Ti4RuAl5 [P4/mmm] by PBEsol -> density of states N(E) averaged over approximately E_F ± 0.2 eV 0.845 states/eV per atom
calcium silver chloride CaAgCl6 [R-3m, #166], cell parameters taken from BaAgCl6 by HSE06 -> density of states N(E) averaged over approximately E_F ± 0.2 eV 0.193 states/eV per atom
zirconium molybdenum carbide Zr2MoC2 [P-6m2, #187] by HSE06 -> density of states N(E) averaged over approximately E_F ± 0.2 eV 0.286 states/eV per atom
CaMnAsH [P4/nmm, #129] by LDA -> density of states N(E) averaged over approximately E_F ± 0.2 eV 0.383 states/eV per atom, spin polarization P close to the Fermi level -30.42 %, largest on-site spin moment 1.610 μB, MAE (positive for easy axis) 0.067 meV per atom, MAE density (easy axis if positive) 0.736 MJ/m³, local orbital moment on the most magnetic species 0.043 μB
2H-TaS2 by r2SCAN+D3(BJ)-ATM -> density of states N(E) averaged over approximately E_F ± 0.2 eV 0.762 states/eV per atom
tungsten nitride WN [Pnma, #62] by SCAN -> density of states N(E) averaged over approximately E_F ± 0.2 eV 0.383 states/eV per atom
lanthanum nickel oxide LaNiO3 [Imma, #74] by LDA -> density of states N(E) averaged over approximately E_F ± 0.2 eV 0.369 states/eV per atom
Cu2CdGeSe2Te2 [Fmm2, #42], -0.8% [100] uniaxial strain by r²SCAN -> density of states N(E) averaged over approximately E_F ± 0.2 eV 0.025 states/eV per atom, ΔE vs. the undeformed cell 0.365 meV per atom, uniaxial normal stress (compression negative) -0.544 GPa